Simulation summary

Compound & Symmetry & Method & Formation energy from the elements [eV atom⁻¹] \\
\hline
Ag$_{2}$AlTe$_{3}$ & Cc, No. 9 & GGA-PBEsol & -0.16 \\